Computed values

r2SCAN run on cubic Sc2O3 (space group Ia-3), interstitial H next to interstitial H, charge 0, atom: Sc with 6 O at 2.10 to 2.18 Å and 2 H at 2.22 to 2.28 Å, 2.2 Å from the defect finished: net Bader charge on Sc in the ground state = 2.08 e, shift in the QTAIM atomic charge of Sc from its value in the defect-free crystal = 0.00 e